Calculated properties

With r2SCAN, we obtain for ordered ScIn₀.₅Al₀.₅ [No. 47] an unscreened Drude plasma frequency ħω_p of 3.35 eV, a lowest principal unscreened plasma frequency of 2.69 eV, an energy of the lowest-lying plasmon of 13.60 eV, an α_s (opaque sample) of 46 %, a visible transmittance T_vis at a film thickness of 10 nm of 27 % and a hyperbolic window width of 0.00 eV.
Calculations on Na₂CaOsO₆ [No. 14] with HSE06 yield a computed VBM–CBM gap of 2.2 eV.
Calculations on MgSb₂ [No. 71] with r²SCAN+rVV10 yield an ε_1 at 633 nm of -7.9 and an imaginary dielectric function ε_2(633 nm) of 30.
Calculations on ordered Rb₀.₃₇₅K₀.₅Li₀.₁₂₅Cl [No. 12] with r²SCAN with spin–orbit coupling yield a VB spin splitting of 0.00 meV, a valence-band spin-splitting constant of 0.00 eV Å, a conduction-band spin splitting of 0.00 meV and a SOC-induced spin-splitting parameter α (conduction band) of 0.00 eV Å.
Calculations on Pd₂HfIn [No. 123] with r2SCAN yield a ρλ figure of merit along the worst transport axis of 23.3 ×10⁻¹⁶ Ω m².
With r2SCAN, we obtain for Nd₄Ge₃S₁₂ [No. 161] a first-neighbor distance r(Ge–S) of 2.20 Å and a first-neighbor distance r(Nd–S) of 2.87 Å.
Calculations on LaY2Ga [P4/mmm] with r2SCAN yield a ratio of absorption cross-section to particle volume for a small sphere suspended in water at wavelengths of 400 to 700 nm of 16 μm²/μm³ and a ratio of absorption cross-section to particle volume for a small sphere suspended in water at wavelengths of 700 to 1350 nm of 4.5 μm²/μm³.
Calculations on Na₃CdIn₃Cl₈ [No. 166] with r²SCAN+rVV10 yield an electron band mass of 0.62 mₑ.
With r2SCAN, we obtain for Sc4Sb3 [C2/m] a ρλ figure of merit along the worst transport axis of 49.0 ×10⁻¹⁶ Ω m² and a spin polarization of the current of 1 %.
Calculations on MgCr2Se4 [Fd-3m] with r²SCAN shifted to the HSE06 gap yield a static refractive index n(0) of 2.80, an electronic contribution to the dielectric constant of 7.84, a refractive index n (λ = 589 nm) of 3.34, a lowest photon energy with direct absorption coefficient α_dir ≥ 1 μm⁻¹ of 2.17 eV, a computed onset energy in excess of the band gap E_g of 0.61 eV and a lowest photon energy with direct absorption coefficient α_dir ≥ 10 μm⁻¹ of 2.44 eV.
With HSE06, we obtain for PuO2(SO4) [P21/c] a computed minimum direct band gap of 3.18 eV.
With r2SCAN, we obtain for BaMgAg₂Ga [No. 44] a mean Bader basin volume V_Bader of Ba of 28.0 Å3, a mean Bader basin volume V_Bader of Mg of 8.9 Å3, a mean Bader basin volume V_Bader of Ag of 29.3 Å3 and a mean Bader basin volume V_Bader of Ga of 28.8 Å3.
With r2SCAN, we obtain for Zr₂Pt₄AlSi₃ [No. 115] a ρλ figure of merit along the worst transport axis of 40.6 ×10⁻¹⁶ Ω m².
Calculations on ErZnSn2 [P4/nmm] with r2SCAN yield an atomic volume of 23 Å3/atom.
Calculations on Cs₂NbBrCl₆ [No. 2] with r²SCAN+rVV10 shifted to the HSE06 gap yield a computed onset energy in excess of the band gap E_g of 0.05 eV, a lowest photon energy with direct absorption coefficient α_dir ≥ 10 μm⁻¹ of 1.69 eV, a direct contribution to the absorption coefficient at 589 nm of 14 per μm and an ideal PCE at 0.5 μm absorber thickness (direct transitions only) of 21.7 %.
With r²SCAN+U, we obtain for Cu₃MgFe₂O₈ [No. 166] a reflectivity (450 nm) of 23 %, a reflectivity (550 nm) of 31 %, a reflectivity (633 nm) of 23 % and a reflectivity (650 nm) of 22 %.